Simulation summary

When AgSbAs2 (I-42d) is calculated with MACE-MPA-0 (machine-learned potential), the volume is 27.9 Å³ per atom.

When Hg₂Zn₃S₂Te₃ (Imm2, no. 44) is calculated with Stillinger-Weber (force field), the volume is 26.7 Å³ per atom.

When TiPdAu (I4mm) is calculated with GGA-PBEsol, the volume is 15.6 Å³ per atom.

When PtNiCuAl3 (P3m1) (-1.2% uniaxial strain along [1-100]) is calculated with r²SCAN, the volume is 13.0 Å³ per atom.